Calculated properties

Within MS2, VSnS4 (Cmmm) (at 1.5 GPa) is found to have a N(E) within ~0.2 eV of EF of 0.243 states/eV per atom, a spin polarization near the Fermi level of 65.23 % and a max. atomic spin moment ms of 1.278 μB. Sn4Cu (Ccce, no. 68) (under biaxial strain of -1.5% in the (010) plane) was studied in PBE, where its N(E) within ~0.2 eV of EF equals 0.449 states/eV per atom, its elastic strain energy equals 4.525 meV per atom and its mean biaxial stress (tension positive) equals -2.034 GPa. CuAgLa (P-6m2, no. 187) (shear strain of +2.25% between the [1-100] and [11-20] directions) was studied in PBE, where its N(E) within ~0.2 eV of EF equals 0.715 states/eV per atom, its mean magnitude of the group velocity on the Fermi surface equals 4.740 10⁵ m/s, its elastic strain energy equals 0.156 meV per atom and its shear stress equals 0.173 GPa. Within LDA, tetragonal Nb4N3 is found to have a N(E) within ~0.2 eV of EF of 0.386 states/eV per atom. TiAuCu2 (P4/mmm) (-3% biaxial strain in the (001) plane) was studied in LDA, where its N(E) within ~0.2 eV of EF equals 0.946 states/eV per atom and its max. atomic spin moment ms equals 0.000 μB. Within PBEsol, GeSiCSn (R3m, no. 160) (shear strain of +3% between the [1-100] and [11-20] directions) is found to have a N(E) within ~0.2 eV of EF of 0.057 states/eV per atom, an elastic strain energy of 3.508 meV per atom and a shear stress of 2.005 GPa. Within PBE+D3(BJ), GeSSe (P-3m1, no. 164) (under biaxial strain of +1.5% in the (0001) plane) is found to have a N(E) within ~0.2 eV of EF of 0.194 states/eV per atom, an elastic strain energy of 4.024 meV per atom and a mean biaxial stress (tension positive) of 2.157 GPa. NbMnAs2 (P-3m1, no. 164) (under biaxial strain of +1% in the (0001) plane) was studied in r2SCAN, where its N(E) within ~0.2 eV of EF equals 0.699 states/eV per atom, its mean magnitude of the group velocity on the Fermi surface equals 3.403 10⁵ m/s, its spin polarization near the Fermi level equals -35.10 % and its max. atomic spin moment ms equals 3.229 μB. Within LDA, Au5Sr (P6/mmm, no. 191) (ε_[0001] = +0.75%, uniaxial) is found to have a N(E) within ~0.2 eV of EF of 0.298 states/eV per atom, an elastic strain energy of 0.335 meV per atom and a uniaxial normal stress (compression negative) of 1.268 GPa. An isolated sheet of VSSe (lattice fixed to that of TiSSe) was studied in PBEsol (remark: doubtful), where its N(E) within ~0.2 eV of EF equals 0.437 states/eV per atom and its spin polarization near the Fermi level equals 46.19 %. Al2Pt3Ti (P-3m1, no. 164) was studied in PBE, where its N(E) within ~0.2 eV of EF equals 0.543 states/eV per atom. BiCuTe2 (R-3m, no. 166) (at 3 GPa) was studied in r2SCAN, where its N(E) within ~0.2 eV of EF equals 0.271 states/eV per atom and its mean magnitude of the group velocity on the Fermi surface equals 6.785 10⁵ m/s. Within r2SCAN, rock-salt NbC (under biaxial strain of -1.5% in the (111) plane) is found to have a N(E) within ~0.2 eV of EF of 0.348 states/eV per atom, a mean magnitude of the group velocity on the Fermi surface of 8.487 10⁵ m/s, an elastic strain energy of 10.14 meV per atom and a mean biaxial stress (tension positive) of -9.444 GPa. Within PBE, Cu2Na (P6/mmm, no. 191) is found to have a N(E) within ~0.2 eV of EF of 0.286 states/eV per atom. Sb2RuFeO6 (C2/m, no. 12) was studied in PBEsol, where its N(E) within ~0.2 eV of EF equals 0.686 states/eV per atom, its spin polarization near the Fermi level equals -27.11 % and its max. atomic spin moment ms equals 3.198 μB. Within TPSS, NiRu2 (P-62m, no. 189) is found to have a N(E) within ~0.2 eV of EF of 1.163 states/eV per atom.